Simulation summary

compound	space group	system	method	remark	result
Pt₄Cu₅Al	P1̄	(0 0 1)-oriented surface, 11.5 Å thick film	BEEF-vdW	-	calculated band gap 0.0 eV
Y₂CoAl	P4/mmm	(1 1 0)-oriented surface, 7.2 Å thick film	PBEsol+DMFT	-	largest lasting moment of a d shell in the paramagnet 1.173 μB; largest instantaneous moment of a d shell 1.704 μB; mass enhancement of the quasiparticles 2.248
La₂YSb₂	P4/mbm	-	HSE06 hybrid DFT	doubtful: it includes the strain energy of another functional's geometry	energy of formation -1.3 eV per atom
InAlPAs	Cm	(010) surface, 10.2 Å film	HSE06 hybrid DFT	-	mean distance to the nearest neighbour 2.422 Å; distance between the film's outermost nuclei 8.869 Å; shortest distance between two atoms 2.314 Å